Computed values

DFT (PBE) predicts that Ti2Ni2AlP (space group #160) has a crystallographic density Dx of 5.104 g cm⁻³, an average nearest-neighbor distance ⟨dNN⟩ of 2.392 Å, a length of lattice vector a of 3.958 Å, a lattice parameter c of 19.50 Å and an average nearest-neighbor distance at the 8-coordinate Ni site of 2.429 Å.
DFT (PBE) gives Co5Cu (space group #187) (-1.5% (0001) biaxial strain) a total magnetic moment per atom of 1.31 μ_B/atom.